Calculated properties

- Co2Ag2Ir3 (space group Cm): PBEsol net magnetic moment μ 0.6 Bohr magnetons per atom
- hexagonal close-packed ruthenium: r2SCAN electronic density of states near the Fermi level (within about 0.2 eV) 0.786 states/eV per atom, ⟨vF⟩ 6.679 10⁵ m/s
- L12 TiPd3 (space group Pm-3m), -2.4% biaxial strain in the (111) plane: LDA (remark: without LO-TO splitting) top zone-centre optical mode 266 cm⁻¹
- rubidium niobium oxide (Rb3NbO8) (space group I-42m, No. 121): MACE-MPA-0 (machine-learned potential) formation energy from the elements -1.5 eV atom⁻¹
- gold manganese fluoride (Au2MnF6) (space group C2/m, No. 12): optB86b-vdW net magnetic moment μ 0.3 Bohr magnetons per atom
- MgZnGa2Al2O8 (space group Imm2, No. 44), biaxial ε∥ = -1.5%, (001) plane: PBEsol photon energy at which the absorption coefficient reaches 10 μm⁻¹ 4.688 eV, R at 589 nm 10.26 %, refractive index at 589 nm 1.942, imaginary refractive index (589 nm) 0.000, refractive index at 193 nm 2.106, imaginary refractive index (193 nm) 0.351
- C10H8Br2Fe (space group P21, No. 4), under an applied pressure of 1 GPa: r2SCAN+D3(BJ) first-shell Br bond distance (max.) 1.881 Å, ΔV/V -7.018 %
- intermetallic Zr6NiSn2 (space group P-62m, No. 189), lattice fixed to that of Zr6NiGa2: r2SCAN electronic density of states near the Fermi level (within about 0.2 eV) 0.804 states/eV per atom